Calculated properties

HSE06 on r2SCAN geometries run on non-crystalline In–Ga–Zn oxide with [In]:[Ga]:[Zn] = 10:1:1, O atom (bonded to 4 In; 3.04 Å from the defect) at an O vacancy (charge +2; the missing O was bonded to 3 In; nearest metals In at 2.3 Å, In at 2.3 Å, In at 2.5 Å, In at 3.1 Å and In at 3.2 Å) (remark: such values missed their lab check; a learned potential made the glass) finished: oxygen-17 quadrupolar coupling C_Q = 3.77 MHz
LAK on r2SCAN geometries run on amorphous Ga-Zn oxide (Ga:Zn = 2:1), O atom (bonded to 2 Ga and 1 Zn; 3.24 Å from the defect) at an O vacancy holding one H (charge -1; as H on metal; the missing O was bonded to 3 Ga; nearest metals Ga at 1.4 Å, Ga at 1.6 Å, Ga at 2.2 Å, Ga at 3.4 Å and Zn at 3.4 Å) (remark: such values missed their lab check; a learned potential made the glass; metals trap two of the electrons, and in HSE06 such forms are almost never as stable as charge +1) finished: oxygen-17 quadrupolar coupling C_Q = 5.21 MHz
r2SCAN with semicore states run on InGaZnO4 (amorphous, low density, 5.24 g/cm³), O atom (bonded to 2 In, 1 Ga and 1 Zn at 1.93 to 2.27 Å), non-defective cell, melt-quench realization 2 (remark: such values missed their lab check; a learned potential made the glass) finished: oxygen-17 quadrupolar coupling C_Q = 2.71 MHz
r²SCAN run on non-crystalline In–Ga–Zn oxide with [In]:[Ga]:[Zn] = 1:1:2, O atom (bonded to 2 In and 1 Zn at 1.91 to 2.07 Å), non-defective cell, melt-quench realization 6 (remark: such values missed their lab check; a learned potential made the glass) finished: oxygen-17 quadrupolar coupling C_Q = 3.26 MHz, asymmetry parameter η of the electric field gradient tensor = 0.66
LAK on r2SCAN geometries run on amorphous In-Ga oxide (In:Ga = 1:1), O atom (bonded to 2 In and 1 Ga; to 1 In and 2 Ga without the defect; 2.09 Å from the defect) at interstitial H (charge -1; as a hydroxyl; nearest metals Ga at 2.4 Å, In at 2.6 Å, In at 2.7 Å, Ga at 2.8 Å and Ga at 2.9 Å) (remark: such values missed their lab check; a learned potential made the glass; the structure isn't a minimum in HSE06; metals trap two of the electrons, and in HSE06 such forms are almost never as stable as charge +1; includes a lasting rearrangement of the glass) finished: oxygen-17 quadrupolar coupling C_Q = 5.27 MHz
HSE06 on r2SCAN geometries run on amorphous In-Zn oxide (In:Zn = 2:1), O atom (bonded to 2 In and 2 Zn; 3.73 Å from the defect) at interstitial H (charge +1; as a hydroxyl; nearest metals Zn at 2.3 Å, In at 2.6 Å, In at 2.6 Å, Zn at 2.6 Å and In at 2.9 Å) (remark: such values missed their lab check; a learned potential made the glass) finished: oxygen-17 quadrupolar coupling C_Q = -3.11 MHz
HSE06 on r2SCAN geometries run on amorphous In-Ga-Zn oxide (In:Ga:Zn = 4:2:3), O atom (bonded to 2 In and 2 Zn; 3.25 Å from the defect) at interstitial H (charge -1; as H on metal; nearest metals Zn at 1.6 Å, In at 1.9 Å, In at 2.4 Å, In at 3.1 Å and In at 3.2 Å) (remark: such values missed their lab check; a learned potential made the glass; usually not the lowest form at this charge; includes a lasting rearrangement of the glass) finished: oxygen-17 quadrupolar coupling C_Q = 3.09 MHz
r²SCAN run on non-crystalline In–Ga–Zn oxide with [In]:[Ga]:[Zn] = 1:2:1, O atom (bonded to 3 Ga; 2.93 Å from the defect) at interstitial H (charge +1; as a hydroxyl; nearest metals Ga at 2.4 Å, In at 2.6 Å, In at 2.7 Å, In at 2.9 Å and In at 3.0 Å) (remark: such values missed their lab check; a learned potential made the glass) finished: oxygen-17 quadrupolar coupling C_Q = 5.52 MHz, asymmetry parameter η of the electric field gradient tensor = 0.78
r²SCAN run on amorphous In-Zn oxide (In:Zn = 1:1), O atom (bonded to 2 In and 2 Zn at 1.89 to 2.21 Å), defect-free, quenched sample 2 (remark: such values missed their lab check; a learned potential made the glass) finished: oxygen-17 quadrupolar coupling C_Q = -2.10 MHz, asymmetry parameter η of the electric field gradient tensor = 0.82
r²SCAN run on non-crystalline In–Ga–Zn oxide with [In]:[Ga]:[Zn] = 2:1:2, O atom (bonded to 1 Ga and 3 Zn; 2.70 Å from the defect) at an O vacancy (charge 0; the missing O was bonded to 1 In and 2 Ga; nearest metals Ga at 1.6 Å, Ga at 1.6 Å, In at 2.7 Å, Ga at 3.2 Å and Zn at 3.3 Å) (remark: such values missed their lab check; a learned potential made the glass; the sign means little, as η is near 1) finished: oxygen-17 quadrupolar coupling C_Q = -1.73 MHz, asymmetry parameter η of the electric field gradient tensor = 0.96
LAK on r2SCAN geometries run on amorphous oxide of In and Zn in the atomic ratio 5:1, O atom (bonded to 3 In and 1 Zn; 2.87 Å from the defect) at interstitial H (charge +1; as a hydroxyl; nearest metals Zn at 2.2 Å, In at 2.5 Å, In at 2.5 Å, Zn at 2.7 Å and In at 2.8 Å) (remark: such values missed their lab check; a learned potential made the glass) finished: oxygen-17 quadrupolar coupling C_Q = -1.57 MHz
r²SCAN run on amorphous oxide of In and Ga in the atomic ratio 2:1, O atom (bonded to 3 In and 1 Ga; 3.60 Å from the defect) at interstitial H (charge -1; as a hydroxyl; nearest metals Ga at 2.4 Å, In at 2.5 Å, Ga at 2.6 Å, In at 2.6 Å and In at 2.7 Å) (remark: such values missed their lab check; a learned potential made the glass; metals trap two of the electrons, and in HSE06 such forms are almost never as stable as charge +1) finished: oxygen-17 quadrupolar coupling C_Q = 1.60 MHz, asymmetry parameter η of the electric field gradient tensor = 0.46